Compound, Case, Method, Remark, Thermodynamic transition level ε(0/-1) relative to the valence band maximum of amorphous Si3N4 [eV]
N on O's site near the interface of SiO2 on Si3N4, "0.3 Å into the amorphous SiO2 from interface 2, at a site bonded to 2 Si", TASK, one site in one model; the same calculation in HSE06 missed its lab check, 0.05